At the r2SCAN meta-GGA level, wurtzite AlN with Sr on 4.17% of the cation sites and Sn on 4.17% of the cation sites (stress-free, one quasi-random Al44Sr2Sn2N48 cell) shows an ε_⊥^S (static, E ⊥ c) of 8.32 and a static dielectric constant parallel to c at constant strain, ε_∥^S of 10.56.